{"formula": "pyrite-type SiO2", "sg": "Pa-3", "xc": "r2SCAN0", "static εr": 13.4, "lab value": "SiO2 (phase not stated): static permittivity = 3.9"}
{"formula": "K2Ba2TeO6", "sg": "C2/c", "xc": "r2SCAN0", "static εr": 11.2}